Computed values

* BaMnCuAs2 (space group I-4m2): r²SCAN unscreened Drude plasma energy 3.06 eV, minimum unscreened plasma energy over polarizations 2.52 eV, first (lowest) plasmon energy 12.93 eV, solar absorptance α_s (opaque) 64 %, daylight transmittance of a 10 nm film 46 %, width of the hyperbolic frequency range 0.00 eV
* strontium orthogermanate (space group No. 11): r²SCAN shifted to the HSE06 gap static index of refraction (electronic only) 1.74, electronic dielectric constant 3.03, n at 589 nm 1.76, birefringence Δn at long wavelengths 0.047, Δn at 589 nm 0.049, reciprocal dispersive power 49
* eta-carbide-type Zr4Pt2O: r²SCAN intraband plasma frequency 1.47 eV, √⟨v_F²⟩ 1.35 ×10⁵ m/s, product of resistivity and mean free path 32.8 ×10⁻¹⁶ Ω m²
* Y5Co2Te2 (space group No. 63): r²SCAN+rVV10 d_NN(Co–Co) 2.29 Å, nearest-neighbour Y–Co distance 2.81 Å, nearest-neighbour Y–Te distance 3.14 Å
* Ba2CdAsP (space group No. 36): r²SCAN+rVV10 electron band mass 0.23 m_e
* CsCoPdF6 (space group Imma): r²SCAN+U nearest-neighbour Co–F distance 1.96 Å, nearest-neighbour Pd–F distance 1.97 Å, nearest-neighbour Cs–F distance 3.06 Å
* β-thulium disilicate: r²SCAN Pugh's ratio B/G 2.30, longitudinal sound velocity 6.45 km s⁻¹, S-wave velocity V_S 3.39 km s⁻¹, v_m 3.79 km s⁻¹, characteristic Debye temperature Θ 485 K, glass limit of κ_lat 1.4 W/mK
* Rb4RhGeCl12 (space group No. 123): r²SCAN+rVV10 first-order pressure coefficient of the electronic gap -34.0 meV/GPa, calculated bandgap volume deformation potential α_V 0.64 eV, logarithmic volume derivative of the magnetic moment 0.33, modulus of hydrostatic compression 18.9 GPa
* Ba2InSbTe5 (space group No. 62): r²SCAN+rVV10 m_e* (DOS) 0.24 m_e, conduction-band effective DOS at 300 K 2.9e+18 cm⁻³, energy separation between the two lowest conduction bands 0.14 eV, effective hole mass 0.58 m_e, hole DOS mass m_dh 1.5 m_e, VB effective density of states at 300 K 4.6e+19 cm⁻³
* Hf2ZrC2 (space group No. 166): r²SCAN ⟨V_Bader⟩(Hf) 17.8 Å3, ⟨V_Bader⟩(Zr) 11.7 Å3, ⟨V_Bader⟩(C) 14.4 Å3
* CuInV4S8 (space group No. 119): r²SCAN electron mass m* in the basal (ab) plane 4.4 m_e, electron effective mass m_e* along the c direction 3.3 m_e
* PtGa2Al6 (space group Immm): r²SCAN elastic constant C11 166 GPa, elastic constant C12 82.4 GPa, elastic constant C13 45.1 GPa, elastic constant C22 123 GPa, elastic constant C23 62.3 GPa, elastic constant C33 162 GPa